Calculated properties

We ran DD-r²SCANH on Cs2Au2ZrS3Se (P1) and found that its computed smallest direct gap is 2.947 eV.